First-principles data

DFT (PBEsol) predicts that neutral oxygen at an interstitial site in Hf$_2$Ge [I4/mcm] (24-atom supercell, Hf-rich conditions) (remark: doubtful) has a ΔE$_f$ of -4.26 eV.
r2SCAN+rVV10 gives a neutral vacancy on the iridium sublattice in Al$_2$IrMg [Fm$\bar{3}$m] (32-atom supercell, referenced to the pure elements) (remark: doubtful: it includes the strain energy of another functional's geometry) a ΔE$_f$ of 1.16 eV.
r2SCAN meta-GGA gives a neutral vacancy on the silicon sublattice (site 3 of 3) in Ge$_{13}$Si$_3$ [Cm] (32-atom supercell, Ge-rich conditions) (remark: doubtful: it includes the strain energy of another functional's geometry) a ΔE$_f$ of 3.00 eV.
DFT (PBE) gives a neutral vacancy on the yttrium sublattice in a sheet of Y$_2$Te$_2$S (35-atom supercell, referenced to the pure elements) a ΔE$_f$ of 4.62 eV.
SevenNet-l3i5 (machine-learned potential) predicts that a neutral vacancy on the ruthenium sublattice in CsCl-type SiRu (32-atom supercell, Ru-rich conditions) has a ΔE$_f$ of 1.62 eV.
r2SCAN meta-GGA gives a neutral aluminum-on-titanium antisite in Al$_3$Ti [Cmmm] (36-atom supercell, Ti-rich conditions) a ΔE$_f$ of 1.55 eV.
PET-MAD-S 1.6+D3(BJ) (machine-learned potential) gives a neutral gallium-on-boron antisite in GaB$_2$AsSb$_2$ [Cm] (30-atom supercell, referenced to the pure elements) a ΔE$_f$ of -0.34 eV.
SevenNet-0 (machine-learned potential) predicts that a neutral vacancy on the fluorine sublattice (next to 3 Li and 3 Na) in LiNa$_2$F$_3$ [P$\bar{3}$m1] (24-atom supercell, referenced to the pure elements) has a ΔE$_f$ of 5.55 eV.
r2SCAN meta-GGA predicts that a neutral Si vacancy (next to 2 Cd, 5 Os and 5 Si) in Os4Cd3Si3 [C2/m] (30-atom cell, from the pure elements) has a ΔE$_f$ of 2.42 eV.
DFT (PBEsol) gives neutral hydrogen at an interstitial site in NbC [F$\bar{4}$3m] (32-atom supercell, C-rich conditions) a ΔE$_f$ of -0.23 eV.
r2SCAN meta-GGA predicts that a neutral native carbon interstitial in Ge$_7$C [P3m1] (32-atom supercell, C-rich conditions) has a ΔE$_f$ of 0.95 eV.
MACE-MPA-0 (machine-learned potential) predicts that a neutral Co vacancy in V3Co [Pm-3n] (32-atom cell, Co-rich) has a ΔE$_f$ of 2.99 eV.
PBE+D4 gives a neutral Li interstitial in cotunnite-type SrH2 [Pnma] (24-atom cell, H-rich) (remark: doubtful: it includes the strain energy of another functional's geometry) a ΔE$_f$ of 1.54 eV.
RPBE predicts that a neutral Pt-on-Ni antisite in MoPtNi [Imm2] (27-atom cell, from the pure elements) (remark: doubtful: it includes the strain energy of another functional's geometry) has a ΔE$_f$ of 0.21 eV.
r2SCAN+rVV10 gives a neutral O vacancy (site 3 of 4) in BaCaTi2O6 [P4mm] (30-atom cell, from the pure elements) (remark: doubtful: it includes the strain energy of another functional's geometry) a ΔE$_f$ of 6.01 eV.
SevenNet-l3i5 (machine-learned potential) predicts that a neutral vacancy on the oxygen sublattice (next to 2 Ta) in NbTaK$_2$O$_6$ [P4/mmm] (30-atom supercell, referenced to the pure elements) has a ΔE$_f$ of 5.19 eV.
r2SCAN meta-GGA predicts that neutral oxygen at an interstitial site in BAl$_3$P$_2$As$_2$ [P3m1] (32-atom supercell, referenced to the pure elements) has a ΔE$_f$ of -2.68 eV.
DFT (PBEsol) gives a neutral Al vacancy (site 2 of 2) in MgAl3B8 [P6/mmm] (48-atom cell, from the pure elements) (remark: doubtful: it includes the strain energy of another functional's geometry) a ΔE$_f$ of 0.43 eV.
MACE-MPA-0 (machine-learned potential) gives a neutral vacancy on the carbon sublattice (site 2 of 2) in Hf$_2$Ti$_3$C$_2$N$_3$ [R3m] (40-atom supercell, referenced to the pure elements) a ΔE$_f$ of 1.55 eV.
DFT (PBE) predicts that a neutral vacancy on the silicon sublattice (site 2 of 3) in Si$_3$Ge$_3$N$_8$ [Pm] (28-atom supercell, referenced to the pure elements) has a ΔE$_f$ of 11.19 eV.
r2SCAN meta-GGA predicts that a neutral vacancy on the tellurium sublattice in ZnTe [F$\bar{4}$3m] (32-atom supercell, Te-rich conditions) has a ΔE$_f$ of 3.46 eV.
MACE-MPA-0 (machine-learned potential) gives a neutral Hf vacancy in HfSnO4 [Cmmm] (24-atom cell, from the pure elements) a ΔE$_f$ of 16.99 eV.
DFT (PBE) predicts that a neutral vacancy on the carbon sublattice in GaNb$_2$C MAX phase (32-atom supercell, referenced to the pure elements) has a ΔE$_f$ of 2.59 eV.
DFT (PBE) predicts that a neutral vacancy on the oxygen sublattice (site 6 of 8) in Ti$_3$HfO$_8$ [Pm] (24-atom supercell, referenced to the pure elements) (remark: doubtful: it includes the strain energy of another functional's geometry) has a ΔE$_f$ of 6.03 eV.
PET-OMat-S (machine-learned potential) predicts that a neutral vacancy on the sulfur sublattice (next to 3 Hg and 1 Mg) in HgMgS$_2$ [R3m] (28-atom supercell, referenced to the pure elements) has a ΔE$_f$ of 1.56 eV.
DFT (PBE) gives a neutral vacancy on the arsenic sublattice (next to 4 Ga) in AlGa$_5$As$_6$ [C222] (24-atom supercell, referenced to the pure elements) a ΔE$_f$ of 3.00 eV.
DFT (PBEsol) predicts that neutral fluorine at an interstitial site in rock-salt PbSe [Fm$\bar{3}$m] (32-atom supercell, Pb-rich conditions) (remark: doubtful: it includes the strain energy of another functional's geometry) has a ΔE$_f$ of -1.99 eV.
PBE+D3(BJ) gives a neutral vacancy on the cadmium sublattice (next to 2 S and 2 Te) in Zn$_2$Cd$_2$S$_3$Te [Pmm2] (32-atom supercell, referenced to the pure elements) (remark: doubtful: it includes the strain energy of another functional's geometry) a ΔE$_f$ of 1.87 eV.
DFT (PBEsol) gives neutral hydrogen at an interstitial site in loellingite FeAs$_2$ (24-atom supercell, As-rich conditions) a ΔE$_f$ of 0.56 eV.
r2SCAN+rVV10 gives a neutral Nb-on-Mo antisite (site 1 of 2) in NbWMo2S8 [Pmm2] (24-atom cell, from the pure elements) (remark: doubtful: it includes the strain energy of another functional's geometry) a ΔE$_f$ of -0.35 eV.
DFT (PBEsol) gives a neutral titanium-on-platinum antisite (next to 1 Ge, 3 Si and 4 Ti) in Pt$_2$Ti$_2$GeSi [R3m] (24-atom supercell, referenced to the pure elements) a ΔE$_f$ of 4.82 eV.
DFT (PBE) predicts that a neutral C vacancy (site 2 of 5) in Sn2Si4C5Ge [P3m1] (36-atom cell, from the pure elements) has a ΔE$_f$ of 3.01 eV.